Computed values

Formula & Space group & Case & Functional & Result \\
\hline
BiNa$_2$Cs & Pmmn & uniaxial strain ε = -1% along [010] & HSE06 & V/N 41.4 Å³ per atom \\
GaCo$_2$Y$_2$ & Immm & - & r2SCAN & formation energy per atom -0.29 eV atom⁻¹ \\
ordered Zn$_{0.75}$Cd$_{0.25}$S & P$\bar{4}$3m & - & r2SCAN+D4 & V/N 20.7 Å³ per atom \\
FeMnCo$_2$ & P4/mmm & - & r2SCAN+rVV10 & total magnetic moment per atom 2.26 Bohr magnetons per atom \\